DFT results

r2SCAN+U gives rhombohedral RaCo$_{3}$V$_{2}$O$_{8}$(OH)$_{2}$ (R$\bar{3}$m) a m$_{n}$* parallel to the (001) plane of 3.6 m_0 and an electron m* (∥ c) of 8.9 m_0.
r2SCAN+rVV10 gives triclinic C$_{16}$H$_{12}$O$_{10}$ (P$\bar{1}$) an electron effective mass m$_{e}$* at 13° from c of 6.7 m_0, an effective electron mass at 24° to the a* axis of 11 m_0 and a m$_{e}$* (27° from [110]) of 28 m_0.